Computed values

HSE06 hybrid DFT run on MgZn4Se4Te(100) [Imm2, orthorhombic], thickness t = 8.2 Å finished: ionization potential = 6.0 eV
DFT-LDA run on Ca4MgTe5(11-20) [R-3m, rhombohedral], thickness t = 6.6 Å finished: ionization potential = 4.2 eV